Simulation summary

| Compound | Space group | Method | Absorption of a small sphere in water (400 to 700 nm) [μm²/μm³] | Absorption of a small sphere in water (700 to 1350 nm) [μm²/μm³] |
|---|---|---|---|---|
| MgMnCu4 | F-43m, #216 | r²SCAN | 20 | 2.7 |
| HfAu3 | I4/mmm, #139 | r²SCAN | 20 | 5.6 |
| LaPtZnAl2 | P4/nmm, #129 | r²SCAN | 20 | 4.8 |
| SrPd3As2 | C2/m, #12 | r²SCAN | 25 | 6.9 |